crystal; case; functional; remark; ΔE_overall per atom removed [eV]
GaF3(01-12) at its sixfold site; reaction Ga* + 3 F* + HNMe2(g) → Ga vacancy + GaF2(NMe2)(g) + HF(g) at a top Ga atom (originally bonded to 6 F), 2.01 nm² cell; ωB97M-V//r2SCAN+rVV10; r2SCAN+rVV10 missed its lab check on which materials etch; 4.60